First-principles data

Crystal	Space group	Case	Theory	Remark	Defect formation energy [eV]
cadmium silicon diarsenide	P-4m2	neutral As-site vacancy, supercell size: 32 atoms, reference: pure elements	vdW-DF3-opt1	doubtful: it includes the strain energy of another functional's geometry	0.71